(101)-oriented alpha-cristobalite SiO₂ with 4.9 Q3 Si-OH surface sites per nm², band of the Hf-Cl stretch of Cl bonded to Hf (the higher in wavenumber of 2 such; one mode per cell) at the reacting site after the step O-HfCl3* + N2H4 → O-HfCl2(NHNH2)* + HCl (earlier: HfCl4 binds at O-H and loses Cl as HCl), 1.6 nm² per periodic cell | r²SCAN+rVV10 (remark: the product may have lower forms; less sure, as it couples to atoms that were held) | contribution of the assigned motion to the band: 68 %